Computed values

formula	symmetry	case	theory	remark	result
monoclinic MnLiKO2	C2/m, no. 12	iron-for-manganese substitution, 1 in 6	PBE+U	-	net spin moment of the cell 29 μB; largest spin moment on one atom 4.481 μB
tetragonal Si8C7N	P-4m2, no. 115	far pair	DFT (PBEsol)	doubtful	net spin moment of the cell 0.143 μB; largest spin moment on one atom 0.004 μB; interaction energy of the pair (negative for attraction) 0.315 eV
Ge5Si	P63mc	neutral Ge vacancy (site 1 of 5), 36-atom cell	DFT (PBE)	doubtful	net spin moment of the cell 0.500 μB; largest spin moment on one atom 0.058 μB
alpha-cesium bifluoride	-	oxygen-for-fluorine substitution, 1 in 16	revPBE+D3(BJ)	-	net spin moment of the cell 1 μB; largest spin moment on one atom 0.989 μB
α-Si3N4	P31c	Ga substituting for Si (site 2 of 2), 1 in 12	DFT (PBEsol)	doubtful	net spin moment of the cell 0.498 μB; largest spin moment on one atom 0.080 μB
zinc-blende SiGe	F-43m, no. 216	neutral silicon vacancy, 32-atom cell	DFT (PBE)	doubtful: the moment doesn't fit the electron count, so bands are partly filled on this k-mesh	net spin moment of the cell 0.665 μB; largest spin moment on one atom 0.046 μB
LiNbO3-type MnTiO3	-	neutral manganese vacancy, 40-atom cell	DFT (PBEsol)	-	net spin moment of the cell 3.001 μB; largest spin moment on one atom 4.164 μB
monoclinic SnSSe	P2/m, no. 10	phosphorus-for-selenium substitution, 1 in 8	r2SCAN+D3(BJ)	-	net spin moment of the cell 1 μB; largest spin moment on one atom 0.366 μB
BN	F-43m	neutral N vacancy, 32-atom cell	DFT (PBE)	-	net spin moment of the cell 1 μB; largest spin moment on one atom 0.064 μB
tetragonal MgNaAs	P4/nmm, no. 129	neutral magnesium-on-sodium antisite, under -2.4% of biaxial strain in the (001) plane, 24-atom cell	DFT (PBE)	doubtful	net spin moment of the cell 0.096 μB; largest spin moment on one atom 0.009 μB
VSeO4	P21/c	Cl substituting for O (next to 1 Se and 1 V), 3.12% Cl	DFT (PBE)	-	net spin moment of the cell 9 μB; largest spin moment on one atom 1.288 μB
trigonal InCu2ScO4	P-3m1, no. 164	nitrogen-for-oxygen substitution (site 1 of 2), 1 in 16	LDA+U	-	net spin moment of the cell 1 μB; largest spin moment on one atom 0.264 μB
rhombohedral YAlO3 (yttrium orthoaluminate)	R-3c, no. 167	zinc-for-aluminum substitution, 1 in 8	DFT (LDA)	-	net spin moment of the cell 0.987 μB; largest spin moment on one atom 0.093 μB
monoclinic Zn4Mg3O7	Cm, no. 8	nitrogen-for-oxygen substitution (site 1 of 7), 7.14% N	DFT (PBEsol)	-	net spin moment of the cell 1 μB; largest spin moment on one atom 0.403 μB
tetragonal ZrHfSi2O8	I-4m2, no. 119	neutral silicon vacancy (site 1 of 2), 36-atom cell	DFT (PBE)	-	net spin moment of the cell 4 μB; largest spin moment on one atom 0.782 μB
Ag4SSe	Amm2	Bi substituting for S, 1 in 4	DFT (LDA)	doubtful	net spin moment of the cell 0.000 μB; largest spin moment on one atom 0.000 μB